According to DFT (r2SCAN), an isolated 1.84 nm thick (110) slab of tetragonal CuAl2 (space group I4/mcm, tetragonal) (17 atomic layers, Al termination on both faces, as-cut d_12 = 1.35 Å to the subsurface Al layer, ordered N overlayer on the top face, coverage 4.9 atoms nm⁻²) (remark: not checked against measurements) has an adsorption energy per N atom relative to ½ N2 (negative = bound, no ZPE) of -0.95 eV. According to ωB97M-V//ωB97X-D3(BJ), gaseous GeMe2(CH2Ph) (name: (benzyl)dimethylgermanium) (remark: not checked against measurements) has an adiabatic electron affinity (AEA) of 1.51 eV. According to DFT (r2SCAN), a single N-for-O substitution in an amorphous oxide with cation composition In:Ga:Zn = 1:1:4 (charge -1, as a nitride ion, with N bonded to Ga at 1.90 Å, Ga at 1.95 Å, Zn at 2.01 Å, Ga at 2.05 Å) (remark: a learned potential made the glass) has an ω_max of the defect (harmonic, host fixed) of 649 cm⁻¹ and a Bader charge on that N atom of -1.60 e. According to rev-vdW-DF2, the band of the antisymmetric N-H stretch of hydrogen-bonded NH2 bonded to Si (one mode per cell) on amorphous Si3N4 with 4.3 NH2 and 4.3 NH per nm² (1.2 nm² cell) (remark: one small patch, and a learned potential made the glass) has an average interatomic distance in the bonds that stretch of 1.017 Å. According to DFT (r2SCAN), an O atom (bonded to 1 In and 2 Ga at 1.83 to 2.14 Å) in amorphous InGaZnO4 quenched at 270 K/ps (sample 5, generated by quenching, no defect introduced) (remark: such values missed their lab check; a learned potential made the glass) has a nuclear quadrupole coupling constant C_Q of ¹⁷O of 6.50 MHz and an EFG asymmetry parameter η of 0.18. At the r2SCAN on r2SCAN+rVV10 geometries level, one CO2 molecule in densified amorphous SiO2 (at one cell's bottleneck, in a ring of 9 Si and 9 O atoms, centred 1.87 Å from the nearest atom of the undisturbed glass, closest contact O to O 2.25 Å) (remark: not checked against measurements; the glass is a bond-switching model) shows a permeation barrier (highest point on the lowest-barrier path through the glass, relative to the free gas) of 2.90 eV and a migration barrier from the lowest-energy site to the highest saddle point on the most favorable path through the glass of 2.27 eV. According to rev-vdW-DF2, the reaction C2H2* → 2 CH* on N-terminated ε-TaN(10-11) (remark: this method missed its lab check; a much lower path may exist) has an energy barrier for the surface reaction from the adsorbed initial state of 2.28 eV and a transition-state energy referenced to the vapour-phase reactant of -1.36 eV. At the ωB97M-V//ωB97X-D3(BJ) level, the gas-phase reaction Hf(MeCp)2(CH3)2 + cyclo[NHSiH2NHSiH2] → Hf(cyclo[NSiH2NHSiH2])(MeCp)2(CH3) + CH4 (second reactant: a molecular model of a silazane ring of two Si; surface modeled: silicon nitride) (remark: not checked against measurements; a structure keeps a stray imaginary mode) shows an activation enthalpy at 298 K relative to the separated reactants on the singlet surface of 49.3 kJ/mol. According to HSE06-D3(BJ)//r2SCAN+rVV10, the reaction Si2H6(g) → Si2H5* + H* (dissociative adsorption) at the two atoms of one dimer (bare Ge and bare Ge) on clean Si0.5Ge0.5(001)-(2×1) with a_in-plane = a_Si (ε = −2.0%) (surface cell area 2.36 nm²) (remark: r2SCAN+rVV10 missed its lab check on barriers; one random arrangement of the alloy) has a surface reaction barrier from the adsorbed reactant, E_act of 0.62 eV, an E_TS relative to separated reactants of -0.21 eV, an activation energy for the back reaction of 1.85 eV and an overall energy barrier (largest rise from any state to a later one) of 0.62 eV. At the rev-vdW-DF2 level, Al(Me-amd)I adsorbed on Al/Rh-terminated RhAl(110) (Me-amd: N,N'-dimethylacetamidinate) (remark: a pose with a barely broken bond is lower; some starts fell apart, so it may be short-lived) shows a Bader charge on the adsorbate (net) of 0.70 e, a change in work function due to adsorption of one adsorbate per 1.01 nm² of -1.43 eV and a harmonic ν_max of the adsorbate of 3053 cm⁻¹. According to transition-state theory on rev-vdW-DF2//r2SCAN+rVV10, the reaction SiMe3(OMe) → SiMe3* + OMe* (SiMe3(OMe) = methoxytrimethylsilane) on bare Ru(0001) (1.01 nm² cell, gas at 10 Pa) (remark: this method missed its lab check on sticking probabilities; from a constrained structure, not a true saddle; with estimated vibrations) has a log10 of the rate constant from the adsorbed state in s⁻¹ at 250 °C of 6.1. According to DFT (PBEsol), the band of the O-H stretch of hydrogen-bonded OH bonded to two Al (one mode per cell) at the reacting site before the step O-H* + MoF6 → O-MoF5* + HF on hydroxylated α-Al2O3(0001), with 15.3 bridging OH per nm² (1.4 nm² cell) (remark: such values missed their lab check in r2SCAN+rVV10) has a harmonic frequency ω of 3403 cm⁻¹. At the RPBE level, Mn_6 cluster on the clean Ti-terminated TiN(111) surface (lowest-energy isomer identified, without surface reaction) (remark: the same calculation in r2SCAN+rVV10 missed its lab check; a larger cell may hold a lower, longer shape; the program warned about an electronic state; the slab's magnetism may be an artefact) shows a per-atom dissociation energy of the supported cluster into isolated adatoms of 0.32 eV and a detachment energy of one atom to an isolated adatom of 0.88 eV. At the transition-state theory on r2SCAN+rVV10 level, the reaction [C6H13S]* + Hf(NMe2)4 → NMe2* + [C6H13S]Hf(NMe2)3 (Hf(NMe2)4 = tetrakis(dimethylamido)hafnium) at a full inhibitor layer of hexanethiol (bound by HexSH → C6H13S* + ½ H2; 6.1 per nm²) on bare Cu(111) (1.48 nm² cell, gas at 10 Pa) (remark: not checked against measurements; a surface atom is drawn up, over an unknown barrier; an inhibitor lifts off the surface, over an unknown barrier; from a constrained structure, not a true saddle; with estimated vibrations) shows an Arrhenius activation energy E_a with the adsorbed state as initial state, T = 250 °C of 3.97 eV, a log10(A / s⁻¹) for the reaction from the adsorbed state at 250 °C of 9.9, a log10 of the rate constant from the adsorbed state in s⁻¹ at 250 °C of -28.3 and a log10 of the reactive sticking probability at 250 °C of -43.9. At the TASK on r2SCAN geometries level, tungsten-doped R3m InGaZnO4 with a dopant concentration of 1.4×10²¹ cm⁻³ (11.1% of the gallium sites) (crystalline, Ga and Zn in distinct layers, ordered neutral dopants, lattice constants fixed at pristine r2SCAN values, dopant site symmetry m, SOC neglected) (remark: not checked against measurements; another form is close in energy, and other methods may prefer it) shows an unfolded-band spectral weight at k_F of 73 %, a site-projected band weight on W (Fermi surface) of 14 % and a fraction of the band on the replaced host atom prior to doping, at the Fermi surface of 2.1 %. At the RPBE//rev-vdW-DF2 level, Mo(acac)2/Mo(321) (acac: acetylacetonate) (remark: the same calculation in rev-vdW-DF2 missed its lab check) shows a formation energy (reference phases: Mo(s), CH4(g), H2O(g), H2(g)) of 10.62 eV. At the DFT-LDA level, Ga-doped rocksalt Al0.67Sc0.33N with 8.33% of the cation sites substituted (σ = 0, single SQS configuration, Al28Sc16Ga4N48) shows a cell length a of 4.189 Å. According to r2SCAN+rVV10, wurtzite Al0.75Sc0.25N doped with 8.33% In on the cation sites (fully relaxed, one Al32Sc12In4N48 SQS, uniform switching through the layered hexagonal (P6_3/mmc) structure) (remark: not checked against measurements) has an energy barrier for polarization reversal of 149.9 meV per formula unit, a ΔE(reversed − initial), same dopant site occupancy of 9.8 meV per formula unit and a c-axis spontaneous polarization, half the polarization change on switching of 116.9 μC/cm². At the r2SCAN+rVV10 level, the reaction 2 As (top layer) → As2(g) + a dimer vacancy (desorption of a group V dimer) at the two atoms of one dimer (bare As and bare As) on c(4×4)β reconstruction of clean GaAs(001) (at the center dimer of a dimer block, 1.28 nm² supercell) (remark: not checked against measurements; for the first to leave a perfect terrace) shows a ΔE to the non-interacting products (reaction energy) of 4.65 eV. At the DFT (r2SCAN) level, Pt on Si's site next to interstitial H in diamond cubic Si (space group Fd-3m) (charge -1, C1 but nearly Cs symmetry, local vibrational mode: the highest of 3, mainly a stretch of Pt-H) (remark: the ground state's spin is unsure) shows a harmonic frequency ω of 2011 cm⁻¹, a harmonic mode frequency ω (64-site supercell, Brillouin zone sampled at one point) of 2002 cm⁻¹ and a harmonic wavenumber with deuterium substituted for the hydrogen atom of the defect of 1425 cm⁻¹. According to r2SCAN+rVV10, an unsupported 8-cation-layer HfO2 (110) slab cleaved from the monoclinic P21/c phase (H2O adsorbed on both faces, 5 per 38 Å² on each) (remark: not checked against measurements) has a relative energy ΔE taking the bulk m-phase (P21/c) and isolated H2O at 0 K as zero of -269.3 meV per cation. According to TASK, D022-TiGa3 (space group I4/mmm, tetragonal) (remark: not checked against measurements) has a combined area of the spin-up and spin-down Fermi surfaces of 21.4 Å⁻², a ⟨v_F⟩ of 7.31 ×10⁵ m/s and a density of states at the Fermi level of 0.303 states/(eV atom). According to DFT (r2SCAN), an In atom (bonded to 5 O and 1 H; to 6 O without the defect; 2.18 Å from the defect) at an O vacancy holding two H (charge 0; as two H on metals; the missing O was bonded to 3 In and 1 Ga; nearest metals In at 2.2 Å, In at 2.2 Å, In at 2.2 Å, Ga at 2.3 Å and In at 3.1 Å) in amorphous InGaZnO_x (In/Ga/Zn molar ratio 4/1/1) (remark: not checked against measurements; a learned potential made the glass; with the core hole its sign may differ) has an In 1s binding energy shift in the initial-state approximation, relative to the In mean in the pristine film of 0.20 eV and an initial-state ΔBE(In 1s) vs. the same atom without the defect of 0.32 eV. According to scalar-relativistic MP2, an isolated system of one neutral nitrogen atom and one neutral technetium atom (lowest state identified, spin-unrestricted SCF) (remark: unlike r2SCAN's) has a twice the total spin projection (2S_z) at 1 Å of 0.00, a twice the total spin projection (2S_z) at 1.1 Å of 0.00, a twice the total spin projection (2S_z) at 1.2 Å of 0.00 and a twice the total spin projection (2S_z) at 1.4 Å of 0.00.